Computed values

We ran DFT-HSE06 on an O vacancy near the interface of amorphous Al2O3 on amorphous InGa3Zn2O8 (1.1 Å into the amorphous InGa3Zn2O8 from interface 1, at a site bonded to 2 Ga + 1 In) (remark: one site in one model; one charge is only metastable; the glass itself may hold the carrier; a lower structure may be missing; this method missed its lab check) and found that its Fermi level above the amorphous InGa3Zn2O8 VBM at which charge states +2 and 0 have equal formation energy is 3.54 eV, its trap depth below the conduction band of amorphous InGa3Zn2O8, +2/0 transition is -0.68 eV, its Fermi level above the amorphous Al2O3 VBM at which charge states +2 and 0 have equal formation energy is 3.28 eV and its trap depth below the conduction band of amorphous Al2O3, +2/0 transition is 2.15 eV.

We ran HISS on an O vacancy with added H near the interface of amorphous HfO2 on amorphous InGa3Zn2O8 (5.8 Å into the amorphous HfO2 from interface 1) (remark: one site in one model; one charge is only metastable; the passivant doesn't stay bonded at the defect; the same calculation in HSE06 missed its lab check) and found that its Fermi level above the amorphous InGa3Zn2O8 VBM at which charge states +3 and +1 have equal formation energy is 4.02 eV.